First-principles data

Task: estimate the r2SCAN+rVV10+SOC result for the (010) face of monoclinic Sc$_{6}$As$_{5}$Se (space group C2/m) (17.2 Å film) (remark: doubtful: it includes the strain energy of another functional's geometry).
Answer: surface energy 1.75 J/m²

Q: What does r²SCAN give for the (110) face of tetragonal InIr$_{2}$W (space group P4/mmm) (4.0 Å film)?
A: The surface energy is 2.36 J/m².

Q: What does WC give for the (110) face of orthorhombic Pt$_{2}$MoGe$_{3}$ (space group Pmc2$_{1}$) (10.1 Å film) (remark: doubtful: it includes the strain energy of another functional's geometry)?
A: The surface energy is 1.76 J/m².

Task: estimate the AM05 result for the (110) surface of Y2Sc3 (space group I4/mmm) (9.5 Å film) (remark: doubtful: it includes the strain energy of another functional's geometry).
Answer: surface energy 1.20 J/m²

Q: What does r2SCAN+rVV10 give for the (100) surface of Ag2GaBO4 (space group I-4) (9.7 Å film)?
A: The surface energy is 1.50 J/m².

Task: estimate the LDA result for the (100) face of tetragonal CuPdHfSi$_{2}$ (space group I$\bar{4}$m2) (3.8 Å film) (remark: doubtful: it includes the strain energy of another functional's geometry).
Answer: surface energy 2.25 J/m²

Q: What does PBEsol give for the (100) surface of MgAg2GeO4 (space group I-4) (12.5 Å film)?
A: The surface energy is 0.88 J/m².

Task: estimate the r²SCAN result for the (100) face of monoclinic AgPdF$_{4}$ (space group C2/m) (7.1 Å film) (remark: doubtful: it includes the strain energy of another functional's geometry).
Answer: surface energy 0.19 J/m²